Calculated properties

crystal & symmetry & case & theory & remark & r$_{min}$(Ir–Te), charge state q = +1 [Å] & off-center distance of the Ir dopant, charge state +1 [Å] \\
\hline
Mg$_3$CdTe$_4$ & P$\bar{4}$3m, cubic & magnesium-site iridium, chemically ordered alloy & r²SCAN+rVV10 & this charge state isn't settled & 2.62 & 0.02 \\